First-principles data

- In-Ga-Zn oxide (amorphous, 4:2:3 metal atomic ratio), O atom (bonded to 4 Zn; 2.75 Å from the defect) at an O vacancy with one H 3.7 Å away (charge -1; as H on metal; the missing O was bonded to 1 In, 1 Ga and 2 Zn; the metals nearest to the vacant site are Zn at 1.6 Å, In at 2.0 Å, In at 2.2 Å, Zn at 2.3 Å and Ga at 3.0 Å): HSE06 on r²SCAN geometries (remark: such values missed their lab check; a learned potential made the glass; it may ionize in a larger cell; metals trap two of the electrons, and in HSE06 such forms are almost never as stable as charge +1) electric quadrupole coupling constant C_Q of the O-17 nucleus 0.52 MHz
- Nb₂N (P3̄1m), Rh-for-N substitution (RhN), the lowest of the inequivalent sites, rich limits set by the pure elements or spontaneous vacancies, ignoring other compounds: RPBE on r²SCAN geometries (remark: not checked against measurements) solution energy of Rh under Nb-rich conditions, relative to bulk Rh 3.29 eV, solution energy of Rh under N-rich conditions, relative to bulk Rh 5.73 eV
- vapor-phase oxidative addition Ir(Me-amd)(CO)₂ + Si₂H₆ ⟶ Ir(Me-amd)(SiH₃)₂(CO)₂, Me-amd: N,N'-dimethylacetamidinate: ωB97X-D3(BJ) reaction entropy change ΔS at 298 K and a pressure of 1 bar -171.3 J/(mol K), zero-point energy correction to the reaction enthalpy 8.0 kJ/mol
- aqueous conversion of [Ti(H2PO4)2(OH)3(H2O)]⁻ (octahedral, singlet, ligand bound by 2 phosphoryl O, protonated at phosphoryl O ×4) to [Ti(HPO4)2(OH)(H2O)2]⁻ (octahedral, singlet, ligand bound by 3 phosphoryl O, protonated at phosphoryl O ×2), balanced by liquid water; ligand, in any protonation state: phosphate: PBE0-D3(BJ)/SMD//B3LYP-D4 with no outer waters (remark: not checked against measurements) standard Gibbs energy change (ΔG°, 25 °C) 3.6 kJ/mol